Computed values

IrLi4O4 [C2/m, monoclinic] by DFT (r2SCAN) → average volume per atom 11.2 Å^3/atom
HfMn2P2 [P-3m1] by a learned potential, on a structure that the potential relaxed and DFT didn't → volume after relaxation with a machine-learning interatomic potential instead of DFT 14.94 Å^3/atom, ΔEf with both energy and relaxation from an ML potential instead of DFT -0.789 eV per atom, MLP-predicted formation energy with respect to competing phases for a structure relaxed by the MLP only, without DFT 111 meV per atom
Ga2BiO5 [P-1, triclinic] by r²SCAN+rVV10 → ρ_calc 7.68 g/cc, energy relative to competing phases 122 meV per atom, energy of cohesion 4.52 eV per atom
B3 zinc oxide by DFT (r2SCAN) → shear modulus of elasticity 41 GPa, Young modulus 113 GPa [experiment: ZnO (P63mc): shear modulus 44.3 GPa, Young's modulus 123.5 GPa (polycrystal, 298 K)]
β-tellurium dioxide [Pbca, orthorhombic] by DFT (r2SCAN) → formation energy -1.06 eV per atom [experiment: formation enthalpy -77.1 kcal/mol (tellurite)]
tin carbide (SnC) [P21/m, monoclinic] by r²SCAN+rVV10 → average volume per atom 22.3 Å^3/atom
CoNbP [Pnma, orthorhombic] by DFT (r2SCAN) → max. atomic moment 0.74 μ_B, saturation magnetization 0.23 T, Fermi-level spin polarization magnitude 17 %, energy advantage of parallel spin alignment over the best alternative arrangement 19 meV per magnetic atom
Ag3CuNi [Pbcm, orthorhombic] by DFT (r2SCAN) → formation energy 0.03 eV per atom
TiSrC [Cmme, orthorhombic] by DFT (r2SCAN) → formation energy -0.50 eV per atom
V2SiSe5 [R-3m] by r²SCAN+rVV10 → calculated VBM–CBM gap 0.00 eV
yttrium dititanate (Y2Ti2O7) [P21, monoclinic] by hybrid DFT (HSE06) → calculated VBM–CBM gap 4.73 eV
Zn7Be5Si6O24 [P1] by G0W0 with the Bethe-Salpeter equation (from r²SCAN) → calculated Eg^opt (G0W0+BSE) 6.30 eV, lowest zero-momentum exciton energy EX (G0W0/BSE) 6.34 eV
RuRhBiO6 [Cc, monoclinic] by r²SCAN+rVV10 → formation energy -1.14 eV per atom
VTi2Sc2NaN6 [P-3m1, trigonal] by DFT (PBEsol) → bulk modulus 196 GPa
tetragonal FeMnAs [P4/nmm, tetragonal] by DFT (r2SCAN) → bulk modulus 97 GPa
Cr2Y2S5 [Pbca, orthorhombic] by r²SCAN+rVV10 → max. atomic moment 3.41 μ_B, saturation magnetization 0.00 T, energy advantage of parallel spin alignment over the best alternative arrangement -32 meV per magnetic atom